DFT results

Task: estimate the hybrid DFT (HSE06) result for CoAsO4 (P3121).
Answer: net spin moment 0.2 μ_B/atom

Task: estimate the DFT (r2SCAN) result for MnBe (P6_3mc).
Answer: net spin moment 0.5 μ_B/atom

Q: What does DFT (PBE) give for LaIr (Pm-3m)?
A: The net spin moment is 0.0 μ_B/atom.

Task: estimate the r²SCAN+U result for Rb2GeO3 (C2/c).
Answer: net spin moment 0.0 μ_B/atom